Calculated properties

| Formula | Space group | Functional | ΔEf [eV/atom] |
|---|---|---|---|
| Mg2Zn2S3Se | Pmm2 | PET-OMat-S (machine-learned potential) | -1.07 |